DFT results

[r2SCAN+rVV10] hydrogenated amorphous silicon carbonitride (SiCN:H) with 39% H (modelled as Si36N22C28H54), reaction Si-CH3 + H2 → Si-H + CH4 of one molecule with one Si-CH3 bond, at one 1.87 Å bond picked as typical, with the attacked Si bonded to 2 N and 2 C, and the leaving C to 3 H and 1 Si at angles of 107°, 111° and 115° to the bond, before the molecule comes (remark: the glass is a bond-switching model): QTAIM charge of the attacked Si center = 2.91 e, QTAIM charge of the leaving C atom = -0.72 e
[r2SCAN+rVV10] organosilicate glass (SiCOH) with CH3/Si = 2/3 (Si27C18O45H54 model), reaction Si-O + HCl → Si-Cl + H-O of one molecule with one Si-O bond, at one 1.62 Å bond picked as typical, with the attacked Si bonded to 3 O and 1 C, and the leaving O to 2 Si at an angle of 150° to the bond, before the molecule comes (remark: the glass is a bond-switching model): QTAIM charge of the attacked Si center = 3.16 e, QTAIM charge of the leaving O atom = -1.64 e